DFT results

* ordered Ta0.5Nb0.5Cl4 in P422, No. 89: PBEsol ρ 3.275 g/cm³, average distance from each atom to its closest neighbor 2.514 angstrom, length of lattice vector c 5.716 angstrom, average of the 5 shortest interatomic distances from the Cl site 2.827 angstrom
* B6P in R-3m, +0.5% uniaxial strain along [0001]: PBE average transverse strain -0.063 %